{"formula": "CoNiAs2", "sg": "P-3m1", "xc": "r²SCAN", "ħω_p [eV]": 5.02, "Fermi-surface rms average of v_F [×10⁵ m/s]": 4.87, "product of resistivity and mean free path [×10⁻¹⁶ Ω m²]": 10.1, "lowest plasma frequency ω_p [eV]": 4.78, "maximum Drude plasma frequency [eV]": 5.14, "electrical resistivity times electron mean free path (ρ·λ) for transport along the best axis [×10⁻¹⁶ Ω m²]": 9.58}
{"formula": "Ag3HgCl6", "sg": "P21/c", "xc": "r2SCAN+rVV10", "ħω_p [eV]": 1.31, "Fermi-surface rms average of v_F [×10⁵ m/s]": 1.69, "product of resistivity and mean free path [×10⁻¹⁶ Ω m²]": 50.5, "lowest plasma frequency ω_p [eV]": 0.41, "maximum Drude plasma frequency [eV]": 2.12, "electrical resistivity times electron mean free path (ρ·λ) for transport along the best axis [×10⁻¹⁶ Ω m²]": 19.8}
{"formula": "monoclinic V-Ru-Pt compound V2RuPt8", "sg": "No. 12", "xc": "r²SCAN", "ħω_p [eV]": 3.30, "Fermi-surface rms average of v_F [×10⁵ m/s]": 2.67, "product of resistivity and mean free path [×10⁻¹⁶ Ω m²]": 13.5, "lowest plasma frequency ω_p [eV]": 2.68, "maximum Drude plasma frequency [eV]": 3.78, "electrical resistivity times electron mean free path (ρ·λ) for transport along the best axis [×10⁻¹⁶ Ω m²]": 10.6}
{"formula": "Ca2LaYS4", "sg": "P2/m", "xc": "r²SCAN", "ħω_p [eV]": 4.08, "Fermi-surface rms average of v_F [×10⁵ m/s]": 6.31, "product of resistivity and mean free path [×10⁻¹⁶ Ω m²]": 19.7, "lowest plasma frequency ω_p [eV]": 3.41, "maximum Drude plasma frequency [eV]": 4.47, "electrical resistivity times electron mean free path (ρ·λ) for transport along the best axis [×10⁻¹⁶ Ω m²]": 16.9}
{"formula": "rhombohedral H1 I1 Pa1 Se1", "sg": "No. 160", "xc": "r2SCAN+rVV10", "ħω_p [eV]": 0.70, "Fermi-surface rms average of v_F [×10⁵ m/s]": 0.97, "product of resistivity and mean free path [×10⁻¹⁶ Ω m²]": 114, "lowest plasma frequency ω_p [eV]": 0.40, "maximum Drude plasma frequency [eV]": 0.81, "electrical resistivity times electron mean free path (ρ·λ) for transport along the best axis [×10⁻¹⁶ Ω m²]": 94.4}
{"formula": "cubic barium titanium iridium oxide (Ba2TiIrO6)", "sg": "No. 225", "xc": "r²SCAN", "ħω_p [eV]": 2.18, "Fermi-surface rms average of v_F [×10⁵ m/s]": 2.78, "product of resistivity and mean free path [×10⁻¹⁶ Ω m²]": 30.1, "transport spin polarisation [%]": -100}
{"formula": "orthorhombic Ca-Rh-Sn compound Ca2Rh3Sn5", "sg": "No. 36", "xc": "r²SCAN", "ħω_p [eV]": 3.66, "Fermi-surface rms average of v_F [×10⁵ m/s]": 4.48, "product of resistivity and mean free path [×10⁻¹⁶ Ω m²]": 17.4, "lowest plasma frequency ω_p [eV]": 2.42, "maximum Drude plasma frequency [eV]": 4.99, "electrical resistivity times electron mean free path (ρ·λ) for transport along the best axis [×10⁻¹⁶ Ω m²]": 9.70}
{"formula": "tetragonal scandium cobalt rhodium boride (ScCo2RhB)", "sg": "No. 123", "xc": "r²SCAN", "ħω_p [eV]": 2.17, "Fermi-surface rms average of v_F [×10⁵ m/s]": 2.69, "product of resistivity and mean free path [×10⁻¹⁶ Ω m²]": 29.5, "lowest plasma frequency ω_p [eV]": 1.70, "maximum Drude plasma frequency [eV]": 2.37, "electrical resistivity times electron mean free path (ρ·λ) for transport along the best axis [×10⁻¹⁶ Ω m²]": 25.5}